Computed values

Task: estimate the r²SCAN result for a (11-20) slab of CuScSi (#189).
Answer: surface energy 1.86 J/m²

Task: estimate the r²SCAN result for Zn3Mo3N (#227).
Answer: net moment 0.00 μB per atom